Simulation summary

Formula & System & Method & Remark & Result \\
\hline
reaction Mo((CH3)3CN)2(N(CH3)2)2* → Mo((CH3)3CN)2(CH3NCH2)(N(CH3)2)* + H* on Mo(110) precovered with 9.1 O per nm² & 1.75 nm² cell & RPBE//rev-vdW-DF2 & the barrier may be too high, as the path starts above the reactants' lowest state; the layer rearranges into a higher form than its reference, and a lower one may exist & saddle-point energy with respect to the gaseous reactant 2.34 eV; E$_{TS}$(covered) − E$_{TS}$(clean), both relative to the gas phase 2.29 eV \\
reaction Rh(acac)(cod)* → Rh(CH3C(O)CHC(CH2)O)(cod)* + H* on Rh(111) precovered with 1.3 acac per nm² & 1.57 nm² cell, acac: acetylacetonate, cod: 1,5-cyclooctadiene & optB88-vdW//rev-vdW-DF2 & the same calculation in rev-vdW-DF2 missed its lab check on clean surfaces' barriers; any barrier to entering the layer is left out & saddle-point energy with respect to the gaseous reactant -1.94 eV \\
the reaction Ru(PhEt)(chd)* → Ru(cyclo[CH2CHCHCHCHCH])(PhEt)* + H* on Ru(0001) precovered with 5.0 O per nm² & 1.59 nm² cell, PhEt: ethylbenzene, chd: 1,3-cyclohexadiene & rev-vdW-DF2 & this method missed its lab check on clean surfaces' barriers; any barrier to entering the layer is left out & saddle-point energy with respect to the gaseous reactant -0.37 eV \\